DFT results

clean monoclinic HfO2(001) slab, surface Hf atom (bonded to 6 O; 0.8 Å below the adsorbate-free surface's top heavy atom) beside intact adsorbed CHF3, adsorbed at a surface density of 0.95 × 10¹⁴ per cm² by PBEsol ΔSCF on r2SCAN+rVV10 geometries (remark: its lab check passed, but had no case like this; the surface is metastable, as it has a lower form; a bond of the surface opens; less sure for a transition metal in a compound) => core-level Hf 4f7/2 binding-energy shift (relative to the substrate's own line) -0.16 eV